Calculated properties

r2SCAN ΔSCF on HSE06 geometries gives an O atom (bonded to 2 Si at 1.62 to 1.65 Å with an angle of 134°; 3.0 Å from the defect's centre; 1.3 Å into the amorphous SiO2 from the interface) at a Si dangling bond (backed by three Si, a centre of the Pb family) with B in place of the Si (charge 0; 1.2 Å into the Si from the interface) in a stack of SiO2 on Si(001) (model 3) (remark: atoms' shifts narrowly missed their lab check; one small model of the interface) a core-level O 1s binding-energy shift (relative to the same atom without the defect) of -0.02 eV. PBEsol ΔSCF on HSE06 geometries gives an O atom (bonded to 1 H at 0.97 Å, 1 Si at 1.73 Å and 1 Al at 1.93 Å; bonded to the added H; 0.8 Å into the amorphous Al2O3 from the interface at the Si face (0001) of 4H-SiC) at interstitial H (charge +1; 1.2 Å into the amorphous Al2O3 from the interface at the Si face (0001) of 4H-SiC) in a stack of 4H-SiC(0001) with an overlayer of Al2O3 (remark: atoms' shifts narrowly missed their lab check; one small model of the interface) a core-level O 1s binding-energy shift (relative to the same atom without the defect) of 3.50 eV, an initial-state part of the O 1s shift (relative to the same atom without the defect) of 3.05 eV and a final-state (screening) part of the O 1s shift (relative to the same atom without the defect) of 0.45 eV.